the loss of one H atom from adsorbed CHC to the Ru(10-11) surface, leaving C2* and H* was studied in optB88-vdW//rev-vdW-DF2 (remark: the same calculation in rev-vdW-DF2 missed its lab check), where its reaction barrier measured from the adsorbed reactant equals 1.51 eV.
the loss of one H atom from adsorbed Mo(OH)F$_{4}$ to the Mo(110) surface, leaving MoOF$_{4}$* and H* was studied in rev-vdW-DF2 (remark: this method missed its lab check), where its reaction barrier measured from the adsorbed reactant equals 0.92 eV.